DFT results

We ran r²SCAN on Br substituting for F in sellaite (magnesium difluoride) and found that its N_unpaired (q = +4) is 0.0, its N_unpaired (q = +3) is 1, its N_unpaired (q = +2) is 0.0, its N_unpaired (q = +1) is 1, its N_unpaired (q = 0) is 0.0 and its local magnetic moment on the Br atom in charge state +3, within its PAW sphere is 0.53 μB.
When an O atom (bonded to 3 In; 3.25 Å from the defect) at interstitial H (charge -1; as H on metal; nearest metals In at 1.8 Å, In at 2.6 Å, In at 2.9 Å, In at 3.0 Å and In at 3.1 Å) in amorphous In-Ga-Zn oxide (In:Ga:Zn = 10:1:1) is calculated with r²SCAN (remark: such values missed their lab check; a learned potential made the glass; the structure isn't a minimum in HSE06; usually not the lowest form at this charge), the ¹⁷O QCC (C_Q) is 3.33 MHz and the asymmetry ηQ of the quadrupole coupling tensor is 0.64.
When Al substituting for Hf complexed with the Li interstitial in monoclinic hafnium(IV) oxide (P2₁/c) (charge +1, spin 1/2, about C1 symmetry, nucleus: Hf with 7 O at 2.05 to 2.23 Å, 2.2 Å from the atom with the most spin) is calculated with HSE, the integrated spin magnetization in the atom's Voronoi volume is -0.016 electrons, the net s-electron spin within the atom's projector augmented-wave sphere is -0.001 electrons, the p-projected spin magnetization within the atom's PAW sphere is -0.001 electrons and the atomic d spin population ρd (PAW sphere) is -0.016 electrons.
We ran TASK on an N vacancy with added 2 H near the interface of pseudomorphic Al0.25Ga0.75N on GaN(0001) (1.0 Å into the Al0.25Ga0.75N from interface 1, the Ga face, (0001), of GaN against Al0.25Ga0.75N) (remark: one site in one model; a metastable level in HSE06; the same calculation in HSE06 missed its lab check) and found that its Fermi level position above the GaN VBM where the stable charge state changes between +3 and +2 is 1.93 eV and its Fermi level position above the GaN VBM where the stable charge state changes between 0 and -1 is 2.78 eV.
When Re substituting for Si in beta-trisilicon tetranitride (P6₃/m) (net charge +1, S = 1 spin state, roughly Cs-symmetric) is calculated with HSE, the total net spin on nitrogen atoms is 0.54 electrons, the total net spin on rhenium atoms is 1.34 electrons and the total net spin on silicon atoms is 0.11 electrons.
When Rh(hfac)(CO)₂(g) + HI(g) → RhI(CO)₂(g) + Hhfac(g) (Hhfac: hexafluoroacetylacetone (enol), hfac: hexafluoroacetylacetonate) is calculated with ωB97X-D3(BJ), the Rh-I distance (new bond, first product) is 2.53 Å, the MBO of the newly formed Rh–I bond in product 1 is 0.92, the Rh Hirshfeld charge (first product) is 0.21 e, the length of the newly formed H–O bond in the second product is 0.99 Å and the second-product Mayer bond order for the newly created H–O bond is 0.88.
When wurtzite Zn0.67Mg0.33O with S on 2.08% of the anion sites (stress-free, one quasi-random Zn32Mg16O47S cell, uniform polarization reversal through the layered hexagonal structure) is calculated with r²SCAN (remark: the same calculation in r2SCAN+rVV10 missed its lab check; real films switch at far lower fields), the intrinsic coercive field from the maximum slope of the switching path, forward is 13.6 MV/cm and the Ec (intrinsic, max. path slope, backward) is 12.8 MV/cm.
When the reaction CoCp(CO)2* → Co(CO)2* + (Cp)* on Si-terminated CoSi2(111) precovered with 8.1 Cl per nm² (supercell area of 1.49 nm²) is calculated with r²SCAN+rVV10//rev-vdW-DF2 (remark: the same calculation in rev-vdW-DF2 missed its lab check on clean surfaces' barriers; the surface itself rearranges; a lower path may have been missed; only an estimate, as no saddle converged; DFT didn't follow the whole path), the intrinsic activation energy of the surface step, from the adsorbed reactant is 2.12 eV and the transition-state energy referenced to the vapor-phase reactant is 1.58 eV.
We ran rev-vdW-DF2 on CH₃N* dissociation to CH₂N* and H* on NiSi(010) with mixed Ni/Si termination (indexed with b < a < c) (remark: this method missed its lab check; the barrier may be too low, as DFT didn't follow the whole path) and found that its intrinsic activation energy of the surface step, from the adsorbed reactant is 1.24 eV.
When an O atom (in CH2O; bonded to C, and to 2 Pt of the surface) of the adsorbed product of the step OMe* → H2C=O* + H* (earlier: OMe is adsorbed alone) on clean Pt(111) (areal coverage of 0.94 per square nanometer) is calculated with r²SCAN ΔSCF on r²SCAN+rVV10 geometries (remark: not checked against measurements; the program warned about the relaxation's electronic state; the product may have lower forms), the core-level O 1s binding-energy shift (relative to O bonded to H and C in gaseous MeOH, after adding the adsorbate-free surface's work function) is -3.07 eV, the initial-state part of the O 1s shift (relative to O bonded to H and C in gaseous MeOH, after adding the adsorbate-free surface's work function) is 2.49 eV and the final-state (screening) part of the O 1s shift (relative to O bonded to H and C in gaseous MeOH, after adding the adsorbate-free surface's work function) is -5.56 eV.
When AlN(101̄0) with one OH on each top Al and one H on each top N, with adsorbed CO (adsorbed as the whole molecule, 1.08 per square nanometre) is calculated with ωB97M-V//r²SCAN+rVV10 (remark: not checked against measurements; the surface is metastable, as it has a lower form), the E_ads (negative for stable adsorption) is -0.20 eV.
We ran PBEsol ΔSCF on r²SCAN+rVV10 geometries on an O atom (in C3H8AlO2; bonded to C and Al; accepting an H bond from O) of the adsorbed product of the step O-AlMe(OiPr)* + H2O → O-Al(OH)(OiPr)* + CH4 (earlier: AlMe2(OiPr) monomer binds at O-H and loses Me as CH4) on hydroxylated α-Al2O3(0001), with 15.3 bridging OH per nm² (coverage 0.73 per nm²) (remark: its lab check passed, but had no case like this; the product may have lower forms) and found that its O 1s binding energy shift relative to the substrate peak is 0.56 eV.
When an O atom (bonded to 3 In and 1 Zn; to 3 In without the defect; 3.89 Å from the defect) at interstitial H (charge -1; as a hydroxyl; nearest metals Ga at 2.3 Å, Ga at 2.4 Å, In at 2.8 Å, In at 2.8 Å and Zn at 2.9 Å) in a-In–Ga–Zn–O with cation ratio In:Ga:Zn = 1:1:2 is calculated with LAK on r²SCAN geometries (remark: such values missed their lab check; a learned potential made the glass; it may ionize in a larger cell; metals trap two of the electrons, and in HSE06 such forms are almost never as stable as charge +1; includes a lasting rearrangement of the glass; the sign means little, as η is near 1), the ¹⁷O QCC (C_Q) is -3.11 MHz.
We ran DD-r²SCAN + one-dimensional multiphonon theory with HSE06 coupling on Re substituting for Mo in 2H-moly disulfide (P6₃/mmc) (overall spin moment 0 μB when the defect charge is +1, 1 μB when it is 0) (remark: the carrier changes its orbital on the way; from an extrapolated curve; other routes probably dominate; near or past the s-wave limit, so it only shows fast capture; such values missed their lab check badly, and real capture can be far faster) and found that its σn(T = 300 K) for direct multiphonon capture of an electron at a defect of charge +1 is 2.2e-14 cm².
When the protonolysis reaction GeH₂F₂(g) + HF(g) → GeHF₃(g) + H₂(g) is calculated with ωB97M-V//ωB97X-D3(BJ), the Eckart tunnelling correction κ for the highest-energy TS at 100 °C is 2.7, the Eckart tunnelling correction κ for the highest-energy TS at 200 °C is 1.8, the Eckart tunnelling correction κ for the highest-energy TS at 300 °C is 1.5 and the Eckart tunnelling correction κ for the highest-energy TS at 400 °C is 1.3.
When a Si dangling bond (three O back bonds) near the SiO₂/Si(001) interface (model 2) (2.6 Å into the amorphous SiO2 from interface 1, total charge 0, reaction: Si• + H2O → Si-OH + H) is calculated with LC-ωPBE (remark: one path at one site in one model; the bonds that change differ from those named; not checked against measurements), the TS energy referenced to the separated reactants, neutral dangling bond and gas-phase H₂O is 0.71 eV.
We ran rev-vdW-DF2 on one Cd atom on substrate-free monolayer 1H-TaS₂ with an isolated O_S point defect in the top S sublayer (adatom binding site reached from the lower side) (remark: the same calculation in r2SCAN+rVV10 missed its lab check) and found that its atom height above the monolayer mid-plane is -3.56 Å.
When interstitial Rh (Rhᵢ) diffusion in cubic zirconium(III) nitride (Fm3̄m) is calculated with PBEsol on r²SCAN geometries (remark: not checked against measurements), the 3D migration barrier is 0.39 eV, the solution energy at the highest saddle point, relative to bulk Rh is 8.50 eV, the true interstitial energy above the ground-state configuration on a host lattice site is 0.25 eV and the activation energy for migration as a true interstitial, with no stop on a host atom's site is 0.14 eV.
When CH₃CH(CH₃)OH on MeCp-covered Ru(0001) (MeCp coverage 1.9 nm⁻²) (supercell area of 1.59 nm²) is calculated with optB88-vdW//rev-vdW-DF2 (remark: the same calculation in rev-vdW-DF2 missed its lab check on clean surfaces), the adsorption energy (negative values indicate binding) is -0.91 eV.
We ran rev-vdW-DF2 on the dissociation of cyclo[C(CH₃)(SiH)CHCHCHCH]* into cyclo[C(CH₃)(Si)CHCHCHCH]* and H* on Sc/Si-terminated ScSi(010) (c < a < b setting) (remark: not checked against measurements) and found that its reaction energy with each species adsorbed separately is -0.13 eV.
We ran PBEsol on rescaled r²SCAN geometries on N trapped at a vacancy of Si in cubic cobalt monosilicide (P2₁3) (nitrogen absorbed from gaseous N₂ at a site bordered by 3 Co, counting the cost of creating the vacancy by moving one Si to its elemental phase) (remark: not checked against measurements) and found that its solution energy E_sol excluding zero-point energy is 3.86 eV and its impurity solution energy after r2SCAN zero-point correction is 3.87 eV.
We ran r²SCAN on Zr substituting for Ti at the (113) twin boundary in C54 TiSi2 (substituting for Ti 0.5 Å from the boundary plane, one solute atom per 0.72 nm², with a the shortest axis and c the longest) (remark: not checked against measurements) and found that its segregation energy relative to a substitutional site in bulk TiSi₂ (negative = favorable segregation) is -0.44 eV.
When the intermediate in the aqueous oxidation of the Si-H bond of SiH(SiH3)2-H (a cluster model of silicon) by H2O2 (4 further explicit waters, etchant at 1 mol/L, multistep oxidation; at this point: adduct) is calculated with ωB97M-V/SMD//B3LYP-D4, the WBI(Si–H_leaving) is 0.91, the net atomic charge of the silicon centre from intrinsic atomic orbitals is 0.31 e, the IAO atomic charge on the departing H atom is -0.14 e and the new-bond Si–O Wiberg index is 0.22.
We ran r²SCAN on HSE06 geometries on Li substituting for Ga complexed with Sn substituting for Ga in monoclinic gallium sesquioxide (charge 0, spin 1/2, on the Ga site with 6 O at a mean 2.00 Å and the Ga site with 6 O at a mean 2.00 Å, about C1 symmetry, nucleus: Ga with 6 O at 1.93 to 2.05 Å, 2.05 Å from the atom with the most spin) (remark: the isotropic part lacks core polarization; in a test radical the isotropic part was over 25% off the all-electron value) and found that its isotropic hf interaction constant a of ⁶⁹Ga is -45.9 MHz and its b(⁶⁹Ga) (axial hf term, A∥ = a + 2b) is -0.71 MHz.
We ran one-shot HSE06 on r²SCAN+rVV10 orbitals and geometries on a free-standing (-111) film of 6 cation layers cut from monoclinic (P21/c) HfO2 (with 2 H2O taken up on each face, doped with 1 Al for Hf and 1 interstitial H per 44 Å² cell, dopants in the middle layers) (remark: not checked against measurements; sensitive to the arrangement of H; the k-mesh can miss a band edge) and found that its surface ionization potential on the side where the vacuum level lies higher is 7.26 eV, its IP (surface with the lower vacuum level) is 7.03 eV, its electron affinity (EA) at the higher-vacuum-level face is 1.52 eV, its χ (surface with lower E_vac) is 1.29 eV and its calculated band gap Eg (counting any surface states) is 5.74 eV.
When polar orthorhombic (Pca21) Hf0.5Zr0.5O2 with C on 1.56% of the anion sites and compensating vacancies on 1.56% of the O sites (stress-free, one quasi-random Hf16Zr16CO62 cell, lowest unconstrained path found for polarization reversal in 32 formula units) is calculated with GGA-PBEsol (remark: not checked against measurements), the barrier height for polarization switching is 28.4 meV per formula unit.
We ran RPBE on rescaled r²SCAN geometries on an added fluorine atom in amorphous W₂N (in one cell, at the highest saddle of the easiest endless path, with nearby atoms W 2.07, N 2.24, N 2.27, N 2.35, W 2.49 Å away, without zero-point energy) (remark: not checked against measurements; a cell of the glass isn't fully settled; the settled glass's own saddles weren't calculated, which makes the barrier unsure; a most stable site has a host atom moved to another place, and a lower one may have been missed; for H in metallic glasses such barriers are mostly above the measured ones; a learned potential made the glass) and found that its activation energy of the diffusion coefficient is 3.13 eV.
We ran GGA-PBEsol on the solute Ag on the (111) surface of cubic elemental rhodium (Fm3̄m) (unreconstructed vicinal (332), close-packed B-type steps (triangular microfacet), terrace width 12.3 Å, one Ag per 8.0 Å of step length, Ag adatom at an hcp terrace site) and found that its perpendicular distance d⊥ above the bulk-terminated terrace is 2.12 Å and its d_min(Ag-Rh) is 2.68 Å.
We ran r²SCAN on one impact of a neutral 75 eV Ar atom on (2×1)-reconstructed silicon (100) surface with one fluorine atom bonded to each dimer atom (perpendicular impact 0.1 Å from the topmost atom (F), trajectory 0.11 Å from F at +1.5 Å relative to the top and 0.60 Å from Si at the top, substrate T = 0 K, at the time of greatest force on the projectile) (remark: not checked against measurements; one trajectory, not a mean) and found that its potential energy with respect to the substrate at rest and the projectile at infinite separation is 31.29 eV.
We ran PBE0-D3(BJ) on r²SCAN+rVV10 geometries on the reaction Sr-O + NH3 → Sr-NH2 + H-O of one molecule with one Sr-O bond in a-SrTiO₃ (at one typical 2.5 Å bond of the attacked SrO8 unit, leaving-group O attached to 1 Ti and 3 Sr, its other bonds at 94°, 106° and 114° to this one) (remark: a learned potential made the glass) and found that its calculated E_LUMO − E_HOMO at Γ for the starting cell without the molecule is 5.65 eV, its calculated zone-centre energy gap of the cell before the neighbouring molecule reacts is 5.55 eV, its calculated electronic gap of the cell at k = 0 in the transition state (TS) is 4.64 eV and its calculated product-state energy gap of the cell at the Gamma point is 4.61 eV.
When interstitial Al in zinc-blende InAs (F-43m) (charge +3, no free-carrier scattering) is calculated with PBEsol (partly with r²SCAN force constants) + T-matrix and Boltzmann transport (remark: the same calculation in r2SCAN missed its lab check on dopants that give free carriers; the defect's scattering is probably a little low; the host's gap nearly or wholly closes in this functional), the lattice heat conductivity for 1 × 10¹⁷ defects per cubic centimetre at 300 K is 20.8 W/m-K, the lattice thermal conductivity κL (300 K, 1e18 defects/cm³) is 20.4 W/m-K, the phonon thermal conductivity at 300 K and a defect density of 1 × 10¹⁹ cm⁻³ is 18.1 W/m-K, the 300 K lattice thermal conductivity at a defect density of 1E20 cm-3 is 11.6 W/m-K and the lattice thermal conductivity (LTC) with 1 × 10^21 defects/cm^3 at T = 300 K is 5.81 W/m-K.
When an ordered alloy with In on 1 of 4 Ga sites in gallium mononitride (P6₃mc) (wurtzite-type, uncharged Ga₃InN₄ cell with P3m1 symmetry, In ordered into full (0001) monolayers, shear plane (101̄0), shear direction [1̄21̄0], stress-free in all other components) is calculated with r²SCAN, the strain energy at 1.4% shear strain is 0.7 meV per atom, the strain energy at 3.5% shear strain is 4.4 meV per atom, the strain energy at 7% shear strain is 17.3 meV per atom, the strain energy at 10.5% shear strain is 38.5 meV per atom, the strain energy at 14% shear strain is 66.8 meV per atom and the strain energy at 17.5% shear strain is 101.1 meV per atom.